Computed values

intermediate complex in the gas-phase insertion reaction of NiCl2 with SiF2 forming Ni(SiClF2)Cl, triplet spin state, new bonds formed and old bonds not yet broken by ωB97X-D3(BJ) → scissile Ni–Cl bond distance 2.32 Å, Mayer bond order of the Ni–Cl bond broken in the reaction 0.53, r_Ni–Si (bond formed during the reaction) 2.27 Å, Mayer bond order (MBO) of the Ni–Si bond created during the reaction 0.83, r_Si–Cl (bond formed during the reaction) 2.23 Å, Mayer bond order (MBO) of the Si–Cl bond created during the reaction 0.76